Compound & Space group & Case & Method & Remark & Result \\
\hline
tetragonal TiNb4 intermetallic & I4/m & - & AM05 & - & DOS near EF (about ±0.2 eV) 1.613 states/eV per atom \\
rhombohedral CO2 & R-3c & - & rVV10 & - & formation energy from the elements -1.4 eV/atom \\
Cs4RhO4 & C2/m & - & N12 & doubtful & hole effective mass (harmonic mean over directions) 3.117 m_e \\
tetragonal CoNi2Al intermetallic & P4/mmm & - & PET-OMat-S (machine-learned potential) & - & formation energy from the elements -0.3 eV/atom \\
CsSbN2 & Fd-3m & - & DFT (r2SCAN) & - & average electron effective mass 0.13 m_e \\
trigonal Pb5S3Te3Zn & P3m1 & in the Pb5CdS3Te3 lattice & evGW0@r2SCAN & - & strong-absorption edge at α = 10 × 10⁴ cm⁻¹ 1.698 eV; optical reflectance for 589 nm light 49.69 %; refractive index at 589 nm 5.401; Im(ñ) at 589 nm 1.403; refractive index at 193 nm 1.180; Im(ñ) at 193 nm 1.788 \\
monoclinic NbPt2S4Te2 & C2/m & - & r2SCAN+D3(BJ) & - & formation energy from the elements -0.5 eV/atom \\
monoclinic Ge2Hg2PSb3 & C2 & - & DFT (LDA) & doubtful: it includes the strain energy of another functional's geometry & formation energy from the elements 0.1 eV/atom \\
Mn4FeRu3Ni4Al4 & P-43m & - & DFT (r2SCAN) & - & DOS near EF (about ±0.4 eV) 0.522 states/eV per atom; spin polarization P close to the Fermi level 70.67 %; largest atomic spin magnetic moment 3.383 μB \\
tetragonal Pd12AuSn3 intermetallic & P4/mmm & ε_[001] = -2%, uniaxial & DFT (r2SCAN) & - & mean ε_trans 0.871 % \\
rhombohedral Mn2Co3GaS8 (manganese cobalt gallium sulfide) & R-3m & - & MACE-MPA-0 (machine-learned potential) & not the ground state & C44 31.62 GPa; VRH Poisson's ratio 0.277; longitudinal sound velocity vl (polycrystalline) 5.057 km/s; polycrystalline transverse sound velocity 2.809 km/s; Debye temperature (elastic) 365.7 K \\
monoclinic Ba2SrCaS4 (barium strontium calcium sulfide) & P2/m & - & DFT-PBEsol & without LO-TO splitting & ω_max(Γ) 247 cm-1 \\
orthorhombic K2PdO2 (potassium palladium oxide) & Cmc21 & - & MACE-MPA-0 (machine-learned potential) & - & bulk modulus B 41 GPa \\
cubic HfPtCuIn intermetallic & F-43m & - & vdW-DF3-opt2 & - & atomic volume 17 Å^3/atom \\
tetragonal AlB4N5 & I-4m2 & (100) plane strained biaxially by -1% & hybrid DFT (HSE06) & - & atomic volume 7 Å^3/atom \\
MnFeCo3Pt3 & P4mm & - & DFT-PBEsol & - & atomic volume 13 Å^3/atom \\